Simulation summary

Compound; Space group; System; Functional; Remark; ΔE relative to the P3m1 ordered structure (30% unlike pairs) [meV atom⁻¹]
trigonal W4S3Se5; P3m1, no. 156; ordering with P3m1 symmetry, 15% of pairs unlike; GGA-PBE; doubtful: it includes the strain energy of another functional's geometry; 1.801